* RuAl (P4/mmm), Ge substituting for Al, under -2.4% of biaxial strain in the (001) plane, 1 in 16: PET-MAD-S 1.6 (machine-learned potential) substitution energy 0.63 eV